Crystal  Space group  System  Functional  Result  experiment
MnV2O7  C2  -  DFT (r2SCAN)  D_calc 3.60 g/cc; E_hull (compound itself excluded from the hull) 27 meV atom⁻¹; cohesion energy 5.55 eV/atom  -
monoclinic Rb2Gd4Cu4S9  C2/m, No. 12  -  DFT (r2SCAN)  D_calc 5.30 g/cc; E_hull (compound itself excluded from the hull) 5 meV atom⁻¹; cohesion energy 4.77 eV/atom  -
tetragonal AgSnF6  I4/mmm, No. 139  -  DFT (r2SCAN)  D_calc 3.88 g/cc; cohesion energy 3.57 eV/atom  -
YHf2TiN4  P63/mmc  -  DFT (r2SCAN)  D_calc 9.70 g/cc; E_hull (compound itself excluded from the hull) 70 meV atom⁻¹; cohesion energy 6.97 eV/atom; electronic DOS g(E_F) 0.21 per eV per atom  -
orthorhombic Cs2CoO3  Cmcm, No. 63  -  r2SCAN+U  D_calc 5.43 g/cc; E_hull (compound itself excluded from the hull) 71 meV atom⁻¹  -
Na3La5Sb6  R3  -  r2SCAN+rVV10  D_calc 5.46 g/cc; E_hull (compound itself excluded from the hull) 139 meV atom⁻¹; cohesion energy 4.06 eV/atom  -
cubic double perovskite Sr2FeMoO6  -  -  DFT (r2SCAN)  D_calc 5.72 g/cc; E_hull (compound itself excluded from the hull) -4 meV atom⁻¹; cohesion energy 5.68 eV/atom; electronic DOS g(E_F) 0.16 per eV per atom  Sr2FeMoO6 (double perovskite, P4/mmm): density 5.714 g/cm³
EuSO4  Cmcm  -  DFT (PBE)  D_calc 4.21 g/cc; E_hull (compound itself excluded from the hull) 37 meV atom⁻¹; cohesion energy 5.02 eV/atom  EuSO4 (BaSO4 type, Pnma): density 5.38 g/cm³ (X-ray diffraction)
tetragonal Be2PtS3  P-4m2, No. 115  -  DFT (r2SCAN)  D_calc 5.40 g/cc; E_hull (compound itself excluded from the hull) 5 meV atom⁻¹; cohesion energy 4.68 eV/atom  -
orthorhombic Cs2CuAuO2  Imm2, No. 44  -  DFT (r2SCAN)  D_calc 5.99 g/cc; E_hull (compound itself excluded from the hull) 6 meV atom⁻¹; cohesion energy 3.40 eV/atom  -
hexagonal Ti5In3Ga  P6_3/mcm, No. 193  -  DFT (PBE)  D_calc 6.47 g/cc; E_hull (compound itself excluded from the hull) 42 meV atom⁻¹; cohesion energy 4.19 eV/atom; electronic DOS g(E_F) 1.04 per eV per atom  -
trigonal BeMoO4  P3_121, No. 152  -  DFT (r2SCAN)  D_calc 3.27 g/cc; E_hull (compound itself excluded from the hull) 4 meV atom⁻¹; cohesion energy 5.83 eV/atom  -
CoB  Pnma  -  DFT (PBE)  D_calc 7.48 g/cc; E_hull (compound itself excluded from the hull) -154 meV atom⁻¹; cohesion energy 6.03 eV/atom; electronic DOS g(E_F) 0.14 per eV per atom  density 7.32 g/cm³ (orthorhombic)
monoclinic Cs2Ca2TeO6  C2/m, No. 12  -  DFT (r2SCAN)  D_calc 4.61 g/cc; E_hull (compound itself excluded from the hull) 29 meV atom⁻¹; cohesion energy 4.41 eV/atom  -
LuGaO3  Pnma  -  DFT (r2SCAN)  D_calc 8.21 g/cc; E_hull (compound itself excluded from the hull) 21 meV atom⁻¹; cohesion energy 6.12 eV/atom  LuGaO3 (phase not stated): density 8.8 g/cm³
ThMgZn2  Fm-3m  -  DFT (r2SCAN)  D_calc 7.55 g/cc; E_hull (compound itself excluded from the hull) 23 meV atom⁻¹; cohesion energy 2.87 eV/atom; electronic DOS g(E_F) 0.39 per eV per atom  -
orthorhombic GdTe3  Cmcm, No. 63  -  r2SCAN+rVV10  D_calc 7.40 g/cc; E_hull (compound itself excluded from the hull) -20 meV atom⁻¹; cohesion energy 4.04 eV/atom; electronic DOS g(E_F) 0.20 per eV per atom  -
cubic Ti6InPb  Fm-3m, No. 225  NSP calculation  DFT (r2SCAN)  D_calc 6.95 g/cc; cohesion energy 4.28 eV/atom; electronic DOS g(E_F) 0.88 per eV per atom  -
alpha-KNO3  Pnma, No. 62  -  DFT (PBE)  D_calc 1.98 g/cc; E_hull (compound itself excluded from the hull) 5 meV atom⁻¹; cohesion energy 4.11 eV/atom  density 2.1 g/cm³ (niter, orthorhombic), cohesive energy 1804.1 kJ/mol (298 K)
Cs6V2Br5F7  Amm2  -  r2SCAN+U  D_calc 3.87 g/cc; E_hull (compound itself excluded from the hull) 110 meV atom⁻¹  -
trigonal NaFeO2  P3_121, No. 152  -  DFT (PBE)  D_calc 3.37 g/cc; E_hull (compound itself excluded from the hull) 35 meV atom⁻¹; cohesion energy 4.55 eV/atom  NaFeO2 (phase not stated): density 4.05 g/cm³
Zr6VSiC2  Fm-3m  -  DFT (PBE)  D_calc 5.89 g/cc; E_hull (compound itself excluded from the hull) 277 meV atom⁻¹; cohesion energy 6.64 eV/atom; electronic DOS g(E_F) 0.47 per eV per atom  -
NaV2O4  C2/m  -  DFT (PBE)  D_calc 3.82 g/cc; E_hull (compound itself excluded from the hull) 58 meV atom⁻¹; cohesion energy 5.71 eV/atom; electronic DOS g(E_F) 0.42 per eV per atom  -
rhombohedral GaTaF6  R-3, No. 148  -  DFT (r2SCAN)  D_calc 4.27 g/cc; E_hull (compound itself excluded from the hull) 42 meV atom⁻¹; cohesion energy 5.05 eV/atom  -